hydroxylated anatase TiO2(001), with 4.7 terminal OH per nm², O atom (bonded to H and P; donating an H bond to O; O-P 1.57 Å) of intact adsorbed BuPO3H2, coverage 0.78 per nm² by r²SCAN on r²SCAN+rVV10 geometries (remark: the real surface's full reconstruction is left out) -> O Bader charge (ground state) -1.46 e, Bader atomic charge q(O) in the core-hole final state, hole charge counted -0.88 e, adsorbate's uptake of Bader electrons in response to core ionisation (overstates the charge transfer) 0.18